Calculated properties

HSE06+D3 predicts that CsCaSb in P4/nmm has a heat of formation of -0.97 eV/atom.

derived from HSE06, and from the study of self-trapping (r²SCAN, with the carrier's self-interaction removed), with any spin-orbit correction predicts that SrGeO3 (strontium germanate) in Pm-3m has a calculated Eg (incl. any SOC shift) − STH level depth of 1.12 eV.